First-principles data

(21$\bar{1}$) V$_2$CrMnSi surface (space group Cm) / r2SCAN / surface energy σ: 2.3 J m⁻²
(102) RbAu$_2$Ga surface (space group Pmna) / r2SCAN / surface energy σ: 0.4 J m⁻²
YSnGeSi6O (space group R-3m), (0001) surface / r2SCAN / surface energy σ: 1.2 J m⁻²
(001) Rb$_2$HgZn$_2$GeTe$_6$ surface (space group C2/c) / r2SCAN+rVV10 / surface energy σ: 0.2 J m⁻²
(11$\bar{2}$1) Ga$_3$O$_3$N surface (space group P6$_3$/m) / r2SCAN / surface energy σ: 1.2 J m⁻²
(312) CaDyLuTa$_2$WN$_6$ surface (space group C222$_1$) / r2SCAN (remark: may be polar) / surface energy σ: 2.1 J m⁻²
(110) Lu$_3$TaO$_7$ surface (space group C222$_1$) / r2SCAN / surface energy σ: 1.2 J m⁻²
(311) Ru$_2$AlSi surface (space group Fm$\bar{3}$m) / r2SCAN / surface energy σ: 2.7 J m⁻²
(110) CaCo$_4$ surface (space group I4/mmm) / r2SCAN / surface energy σ: 1.6 J m⁻²
(1$\bar{1}$1) Zr$_4$O$_5$N$_2$ surface (space group P1) / r2SCAN / surface energy σ: 1.1 J m⁻²
(10$\bar{1}$1) HfSnO$_3$ surface (space group R3m) / r2SCAN (remark: may be polar) / surface energy σ: 1.0 J m⁻²
(100) RhAsTe surface (space group P2$_1$3) / r2SCAN / surface energy σ: 0.9 J m⁻²
(112) PtSc$_6$N$_4$ surface (space group I4/mmm) / r2SCAN / surface energy σ: 1.3 J m⁻²
(010) AlBS$_3$ surface (space group Cc) / r2SCAN (remark: may be polar) / surface energy σ: 0.4 J m⁻²
(021) PtZn$_4$ surface (space group Cm) / r2SCAN / surface energy σ: 1.1 J m⁻²
(100) FeNiSb$_6$ surface (space group Pn$\bar{3}$), without spin polarization / r2SCAN / surface energy σ: 0.8 J m⁻²
(110) fluorite-type cobalt disilicide surface, without spin polarization / r2SCAN / surface energy σ: 2.0 J m⁻²
diamond cubic Si (space group Fd-3m), (211) surface / r2SCAN / surface energy σ: 1.7 J m⁻²; vs experiment: Si (Fd-3m): surface energy = 1.24 J/m² (single crystal, solid-vapour)
(201) calcium orthovanadate surface (space group C2/m) / r2SCAN / surface energy σ: 0.7 J m⁻²
Zr3C2N (space group P-3m1), (01-12) surface / r2SCAN / surface energy σ: 1.6 J m⁻²
(1$\bar{1}$1) ordered AgIn$_{0.5}$Ga$_{0.5}$Te$_{1.5}$Se$_{0.5}$ surface (space group P1) / r2SCAN / surface energy σ: 0.3 J m⁻²
Sr3Mg6Si5 (space group P63/m), (11-23) surface / r2SCAN / surface energy σ: 0.8 J m⁻²
(001) Li$_2$CaTiO$_4$ surface (space group I$\bar{4}$2m) / r2SCAN / surface energy σ: 0.8 J m⁻²
YOsSi3 (space group I4mm), (100) surface / PBEsol / surface energy σ: 1.6 J m⁻²
(21$\bar{3}$0) FeAl$_3$N$_4$ surface (space group P6$_3$mc) / PBEsol / surface energy σ: 2.0 J m⁻²
(001) BaMgPt$_2$O$_6$ surface (space group C2/m) / r2SCAN / surface energy σ: 0.8 J m⁻²
(130) ordered Mg$_2$Ge$_{0.5}$Si$_{0.5}$ surface (space group Cmmm) / r2SCAN (remark: perhaps lowered by a distortion) / surface energy σ: 0.7 J m⁻²
(110) Sn$_5$S$_6$ surface (space group C2/m) / r2SCAN+rVV10 / surface energy σ: 0.2 J m⁻²
Gd3AlTa4O12 (space group Pm), (001) surface / r2SCAN / surface energy σ: 1.4 J m⁻²
(100) AlGe$_3$O$_8$ surface (space group Cmmm) / r2SCAN+rVV10 / surface energy σ: 1.2 J m⁻²
MgZnTiGeN4 (space group I-4), (102) surface / r2SCAN / surface energy σ: 1.9 J m⁻²
(11$\bar{2}$3) ordered CdTe$_{0.75}$S$_{0.25}$ surface (space group R3m) / r2SCAN / surface energy σ: 0.3 J m⁻²